Computed values

At the HSE06+D3(BJ) level, trigonal VSn4Te10 (P-3m1) (uniaxially strained by -1% along [11-20]) shows a cell volume per atom of 28 A^3/atom.
At the GGA-PBEsol level, rhombohedral carbon dioxide (R-3c) (remark: doubtful: it includes the strain energy of another functional's geometry) shows an enthalpy of formation of -1.3 eV/atom.
At the GGA-PBEsol level, tetragonal LiCd2InSe4 (I-42m) shows a cell volume per atom of 27 A^3/atom.
At the GGA-PBEsol level, Ga2B2As3Sb (P3m1) shows an elastic-constant Debye temperature TD of 321.3 K.
At the rev-vdW-DF2 level, monoclinic Hf2NbS5Te (Cm) (uniaxially strained by -1.5% along [100]) shows an average DOS within approximately ±0.2 eV of the Fermi level of 0.386 states/eV per atom, a strain energy of 2.001 meV/atom and an applied uniaxial stress (σ > 0 for tension) of -1.850 GPa.
At the r²SCAN level, tetragonal Sr4PBiSe (I4mm) shows a mh* (harmonic average over directions) of 0.479 m₀.
At the r2SCAN+D3(BJ) level, trigonal Ti2PtS6 (P-3m1) (fixed Hf2PtS6 cell) (remark: doubtful: a control may not isolate what it is meant to, or may not be quite as described) shows a K0 of 26 GPa.
At the GGA-PBEsol level, orthorhombic Al3B4P5As2 (Imm2) ((010)-plane biaxial strain: +1.5%, cell clamped out of plane) shows a strain energy of 6.017 meV/atom and a mean in-plane normal stress in the tension-positive convention of 4.115 GPa.
According to MS2, hexagonal FeGe (P6/mmm) (remark: doubtful: it includes the strain energy of another functional's geometry) has an enthalpy of formation of -0.2 eV/atom.
At the HSE level, monoclinic CuNb13O33 (C2/m) (biaxially strained by +4.5% in the (100) plane) shows a calculated bandgap energy of 2.1 eV.
According to r²SCAN, tetragonal TaTi2Mo13 (P4/mmm) has a calculated bandgap energy of 0.0 eV.
At the r2SCAN+rVV10 level, orthorhombic ordered GeS0.6Te0.4 (Immm) shows a cell volume per atom of 22 A^3/atom.
According to HSE, trigonal In3Al3P2As4 (P3m1) (biaxially strained by +1.5% in the (0001) plane) has a calculated direct band gap of 1.322 eV, a mh* (harmonic average over directions) of 0.220 m₀, a strain energy of 5.015 meV/atom and a mean in-plane normal stress in the tension-positive convention of 2.166 GPa.
According to TM, tetragonal indium (I4/mmm) has an average DOS within approximately ±0.4 eV of the Fermi level of 0.435 states/eV per atom.
At the WC level, cubic CdScPdNi (F-43m) shows a K0 of 140 GPa.
According to HSE12, monoclinic SrPb5Se6 (C2/m) (fixed SrCa5Se6 cell) has a calculated direct band gap of 1.309 eV.
At the SOGGA11 level, trigonal Cd6Rh2Pt (P-3m1) shows a cell volume per atom of 19 A^3/atom.
According to GGA-PBEsol, monoclinic TaNb3AsP3 (Cm) (external pressure of 10 GPa) has an average DOS within approximately ±0.2 eV of the Fermi level of 0.131 states/eV per atom.
At the r2SCAN+rVV10 level, IrC4N2H4Br2 (Cmmm) shows a mass density of 4.517 g/cm^3, an average nearest-neighbor distance of 1.422 angstrom, a lattice parameter a of 6.896 angstrom, a cell length b of 12.40 angstrom and an average nearest-neighbor distance at the 2-coordinate Ir site of 2.031 angstrom.
According to GLLB-SC, monoclinic BeCuGaSe3 (Cc) (biaxially strained by +0.5% in the (001) plane) has a CBM effective mass of 0.16 m₀.
At the r2SCAN+D3(BJ) level, rhombohedral WVS4 (R3m) shows a magnetic moment of 0.2 Bohr magnetons per atom.
At the GGA-PBEsol level, ZnCd4S4Se (P1) shows a cell volume per atom of 24 A^3/atom.
According to v2-sregTM, orthorhombic HfVW2N2 (Amm2) has an average DOS within approximately ±0.2 eV of the Fermi level of 0.546 states/eV per atom.
At the r²SCAN level, tetragonal LaMnPdSb2 (P4/nmm) shows an enthalpy of formation of -0.7 eV/atom.
According to HSE, rhombohedral CrNiF6 (R-3) (biaxially strained by -1% in the (0001) plane) has a cell volume per atom of 12 A^3/atom.
According to GGA-PBEsol, cubic MnNi3S4 (P-43m) has an average DOS within approximately ±0.2 eV of the Fermi level of 0.523 states/eV per atom.
At the DFT-LDA level, C4H8N3O4As (P1) (on the lattice of C4H8N3O4P) shows a calculated bandgap energy of 3.4 eV.
At the HSE level, Co9AgCu2 (P-1) (-1.5% biaxial strain in the (001) plane) shows a cell volume per atom of 12 A^3/atom.
According to MS2, tetragonal K2NaLaF6 (I4/m) (biaxially strained by -0.75% in the (001) plane) has a calculated bandgap energy of 6.6 eV.
At the r²SCAN level, orthorhombic Cs3RbOI2 (Immm) shows a cell volume per atom of 46 A^3/atom.
At the vdW-DF2 level, tetragonal Ta2Co2AlP (I-42d) shows a cell volume per atom of 16 A^3/atom.
At the HSE06+D3(BJ) level, orthorhombic HoSCl (Pmmn) (external pressure of 8 GPa) shows a maximum atom-resolved spin moment of 3.948 μB.